Computed values

r2SCAN+rVV10 predicts that PtAu2Te6 (space group P-31m) has a current spin polarization P (majority minus minority) of 0.0 %, a √⟨v_F²⟩ of 9.09 10⁵ m/s, a minimum plasma frequency over all directions of 5.33 eV, an electron mean free path–resistivity product λρ_0 of 15.1 10⁻¹⁶ Ω m², a best-axis resistivity scaling figure of merit ρ0 × λ of 12.8 10⁻¹⁶ Ω m² and a ρλ along the worst axis of 16.7 10⁻¹⁶ Ω m².

DFT-PBE gives hexagonal Zr₃Mo₃Si₂P (space group P6̄2m) a current spin polarization P (majority minus minority) of 0.0 %.

DFT-r2SCAN predicts that tetragonal CaPt₂O₄ (space group P4₂/mmc) has a current spin polarization P (majority minus minority) of -8 %, a minimum plasma frequency over all directions of 2.39 eV, a plasma frequency maximized over polarization directions of 3.13 eV, an electron mean free path–resistivity product λρ_0 of 18.8 10⁻¹⁶ Ω m², a best-axis resistivity scaling figure of merit ρ0 × λ of 18.2 10⁻¹⁶ Ω m² and a ρλ along the worst axis of 19.1 10⁻¹⁶ Ω m².

DFT-r2SCAN gives orthorhombic TaRhP (space group Pnma) a current spin polarization P (majority minus minority) of 0.0 %, a minimum plasma frequency over all directions of 3.07 eV, a plasma frequency maximized over polarization directions of 3.16 eV, an electron mean free path–resistivity product λρ_0 of 16.3 10⁻¹⁶ Ω m², a best-axis resistivity scaling figure of merit ρ0 × λ of 16.0 10⁻¹⁶ Ω m² and a ρλ along the worst axis of 16.5 10⁻¹⁶ Ω m².